Within r²SCAN, the (31-1) face of monoclinic ordered Sr0.5Ca0.5N (C2/m) (Ca-terminated, with Sr2N4 beneath) is found to have an outer atoms move out from slab middle (Ca) of -0.01 Å.
Within r2SCAN+rVV10 on a learned potential's paths, Rb interstitial migration in monoclinic Cl5Rb6 (C2/m) (ion charge: 1, path: the easiest that leads in all three directions) is found to have a migration barrier in all three directions of 0.18 eV.